Calculations on Zn2SeTe [P-4m2, no. 115] with DFT (r2SCAN) yield a V/N of 26 A^3/atom.
Calculations on W3TaCN3 [P3m1, no. 156] with hybrid DFT (HSE06) yield a V/N of 12 A^3/atom.